Na₁₅MgRh₈F₄₈ (P312, trigonal) by HSE06 hybrid DFT => calculated band gap 0.00 eV
K₄TlVMo₂O₁₂ (P1̄, triclinic) by HSE06 hybrid DFT => calculated band gap 4.02 eV